Simulation summary

| compound | case | theory | remark | result |
|---|---|---|---|---|
| CH3N(CH2)CH3* dissociation to CH3N(CH2)CH2* + H* at the (111) surface of nickel | - | r²SCAN+rVV10//rev-vdW-DF2 | the same calculation in rev-vdW-DF2 missed its lab check | E_TS − E_IS, with the adsorbed reactant as initial state 0.78 eV |
| the reaction Rh(MeCp)(chd)* → Rh(cyclo[C(CH2)CHCHCHCH])(chd)* + H* on Rh(111) | chd: 1,3-cyclohexadiene | rev-vdW-DF2 | this method missed its lab check | E_TS − E_IS, with the adsorbed reactant as initial state 0.35 eV; energy of the activated complex relative to the reactant in the gas phase -1.00 eV |